Pd2InSb (space group Pmma) by DFT (r2SCAN) => density of states within about 0.2 eV of the Fermi level 0.328 states/eV per atom
CeAuSn (space group P6_3mc), uniaxial [0001] strain of +1% by RPBE => density of states within about 0.2 eV of the Fermi level 2.423 states/eV per atom, spin polarisation near the Fermi level 95.61 %, largest spin moment on one atom 0.784 μB
NbWS2Se2 (space group P3m1), -1.6% (0001) biaxial strain by GFN1-xTB (tight binding) => density of states within about 0.2 eV of the Fermi level 0.751 states/eV per atom, energy relative to the unstrained cell 4.547 meV/atom, mean in-plane stress, positive in tension -2.834 GPa
YAlB2N4 (space group P-6m2) by rev-vdW-DF2 => density of states within about 0.2 eV of the Fermi level 0.253 states/eV per atom
CoIr2 (space group P-3m1), +3% biaxial strain in the (0001) plane by DFT (PBEsol) => density of states within about 0.2 eV of the Fermi level 1.145 states/eV per atom, mean Fermi velocity 4.318 10⁵ m/s, spin polarisation near the Fermi level -21.06 %, largest spin moment on one atom 1.638 μB, energy relative to the unstrained cell 49.47 meV/atom, mean in-plane stress, positive in tension 19.14 GPa
SnSbBr (space group P3m1), at the lattice parameters of SnAsBr by optB88-vdW => density of states within about 0.2 eV of the Fermi level 0.553 states/eV per atom, mean Fermi velocity 5.439 10⁵ m/s
HfTlAlBi2 (space group P-4m2), -2.4% (100) biaxial strain, out-of-plane dimension fixed by DFT (LDA) => density of states within about 0.2 eV of the Fermi level 0.684 states/eV per atom
HfMoN2 (space group Pmmn) by PBE+rVV10L => density of states within about 0.2 eV of the Fermi level 0.157 states/eV per atom
Sn2GeSi2 (space group Imm2) by DFT (PBEsol) => density of states within about 0.2 eV of the Fermi level 0.085 states/eV per atom
YCl (space group F-43m) by r2SCAN+D3(BJ) (remark: doubtful: the average over energy may be far from the value at the Fermi level itself, and can even change the other way) => density of states within about 0.2 eV of the Fermi level 0.763 states/eV per atom
Ba2CoWO6 (space group Fm-3m), +1.5% biaxial strain in the (001) plane, other dimensions held by r2SCAN+rVV10 (remark: doubtful: the cells may be in different spin or electronic states, so their differences needn't come from the stated change) => density of states within about 0.2 eV of the Fermi level 0.316 states/eV per atom
alpha-Ti, 2 GPa by DFT (PBE) => density of states within about 0.2 eV of the Fermi level 1.073 states/eV per atom, mean Fermi velocity 2.748 10⁵ m/s, enthalpy relative to the P6/mmm structure 8.86 meV/atom